Simulation summary

## rhombohedral BiFeO3 (R3c), -1.5% uniaxial strain along [0001], other dimensions held
DFT-HSE06 results
mean nearest-neighbour (NN) spacing: 2.005 Å
shortest Bi–X distance (X in the first shell): 2.246 Å
maximum distance from Bi to its first-shell neighbors: 2.523 Å

## HfIr₂Cu (#139), in the TaIr₂Cu lattice
DFT-r2SCAN results
mean nearest-neighbour (NN) spacing: 2.692 Å
average distance from the Hf site to its 12 nearest neighbors: 2.740 Å

## RbCd₂BO₃Br₂ (#155), in the RbZn₂BO₃Br₂ lattice
DFT-r2SCAN results
mean nearest-neighbour (NN) spacing: 1.982 Å
average distance from the Cd site to its 3 nearest neighbors: 2.118 Å

## ZnGa₂SiN₄ (#121), in the ZnGa₂GeN₄ lattice
DFT-r2SCAN results
mean nearest-neighbour (NN) spacing: 1.864 Å
average distance from the Si site to its 4 nearest neighbors: 1.776 Å

## Y₂LuGaN (#123), in the Y₂ScGaN lattice
DFT-r2SCAN results
mean nearest-neighbour (NN) spacing: 2.475 Å
average distance from the Lu site to its 2 nearest neighbors: 2.204 Å

## Ca2LaBiO6 (C2/m), on the lattice of Ca2LaNbO6
DFT-r2SCAN results
mean nearest-neighbour (NN) spacing: 2.138 Å
average distance from the Bi site to its 6 nearest neighbors: 2.075 Å

## MgGa₂GeN₄ (#121), in the MgGa₂SnN₄ lattice
DFT-r2SCAN results
mean nearest-neighbour (NN) spacing: 1.966 Å
average distance from the Ge site to its 4 nearest neighbors: 1.916 Å

## TiGe₂O₆ (#162), in the ZrGe₂O₆ lattice
DFT-r2SCAN results
mean nearest-neighbour (NN) spacing: 1.940 Å
average distance from the Ti site to its 6 nearest neighbors: 2.063 Å